First-principles data

Task: estimate the r2SCAN+rVV10 result for V₂S [P4/nmm, tetragonal].
Answer: average Bader charge of V 0.54 e and average Bader charge of S -1.08 e

Task: estimate the r2SCAN+rVV10 result for AgTe₃I [Pmna, orthorhombic].
Answer: number of 4d electrons per silver atom in filled states 9.9, occupied Ag 4d band center relative to the valence band maximum -3.60 eV, number of 5s electrons per tellurium atom in filled states 1.9, occupied Te 5s band center relative to the valence band maximum -11.16 eV, number of 5p electrons per tellurium atom in filled states 4.0 and occupied Te 5p band center relative to the valence band maximum -2.83 eV

Q: What does DFT-r2SCAN give for TiMnNiAl [F4̄3m, cubic]?
A: The interband imaginary permittivity ε″ at 3 eV is 31 and the interband imaginary permittivity ε″ at 5 eV is 7.5.

Q: What does DFT-r2SCAN give for Cs₂HPO₄·2H₂O [P2₁/c, monoclinic]?
A: The calculated minimum direct band gap is 5.50 eV.

Q: What does DFT-r2SCAN give for Ac₃Al₄Si₆ [P3̄m1, trigonal]?
A: The formation energy from the elements is -0.46 eV atom⁻¹.

Task: estimate the DFT-r2SCAN result for TiNb₂Pd [P4mm, tetragonal].
Answer: formation energy from the elements -0.22 eV atom⁻¹

Task: estimate the DFT-r2SCAN result for Nb₂Mo₄Zn₃C₃ [C2/c, monoclinic].
Answer: formation energy from the elements -0.19 eV atom⁻¹

Q: What does DFT-r2SCAN give for La2RuCu3Ga4 [P-4m2]?
A: The small-sphere absorption in water over the 400–700 nm range is 21 μm²/μm³ and the small-sphere absorption in water over the 700–1350 nm range is 4.9 μm²/μm³.

Task: estimate the DFT-r2SCAN result for Sr₂Au₃In₄Bi [P4̄m2, tetragonal].
Answer: unscreened Drude plasma frequency ħω_p 4.04 eV, minimum Drude plasma frequency over polarization directions 2.85 eV, lowest plasmon energy 11.13 eV, localised surface plasmon Q factor (−ε1/ε2) for 633 nm light 0.42, fraction of incident sunlight absorbed by an opaque specimen 36 % and luminous transmittance of a 10 nm thick film 27 %

Task: estimate the r2SCAN+rVV10 result for C₁₂H₈N₂O₄Se [C2/c, monoclinic].
Answer: average volume of carbon atoms by Bader partitioning 10.6 Å³, average volume of hydrogen atoms by Bader partitioning 5.9 Å³, average volume of oxygen atoms by Bader partitioning 15.4 Å³, average volume of nitrogen atoms by Bader partitioning 7.1 Å³ and average volume of selenium atoms by Bader partitioning 27.6 Å³

Task: estimate the r2SCAN shifted to the HSE06 gap result for BaAgCuS2 [Cmme].
Answer: refractive index na at 589 nm 2.64, real part of the refractive index for E ∥ b at 589 nm 2.89 and index of refraction along c at a wavelength of 589 nm 2.67

Q: What does DFT-r2SCAN give for CoAl₂ [Fddd, orthorhombic]?
A: The number of 3d electrons per cobalt atom in filled states is 8.1, the Co 3d-band center vs. EF (occupied states) is -1.78 eV, the number of 3p electrons per aluminum atom in filled states is 2.1 and the Al 3p-band center vs. EF (occupied states) is -4.05 eV.

Task: estimate the r2SCAN+rVV10 result for Y5Bi4Se [I4/m].
Answer: unscreened plasma frequency 3.05 eV, vF,rms 6.85 ×10⁵ m/s, electrical resistivity times electron MFP 36.6 ×10⁻¹⁶ Ω m², minimum plasma frequency 3.00 eV, maximum Drude plasma frequency 3.14 eV and resistivity–mean free path product along the best axis 34.4 ×10⁻¹⁶ Ω m²

Q: What does DFT-r2SCAN give for Ta3Nb4Co6 [R-3m]?
A: The unscreened plasma frequency is 2.11 eV, the vF,rms is 1.61 ×10⁵ m/s, the electrical resistivity times electron MFP is 19.6 ×10⁻¹⁶ Ω m², the minimum plasma frequency is 1.75 eV, the maximum Drude plasma frequency is 2.27 eV and the resistivity–mean free path product along the best axis is 17.2 ×10⁻¹⁶ Ω m².

Q: What does DFT-r2SCAN give for Zr [Ibam]?
A: The shortest Zr–Zr bond length is 2.98 Å.

Q: What does r2SCAN+U give for Na₄NiPoO₆ [P1̄, triclinic]?
A: The magnitude of the Ni spin magnetic moment with spin-orbit coupling is 1.70 μ_B and the total spin magnetization with SOC is 2.00 μB per formula unit.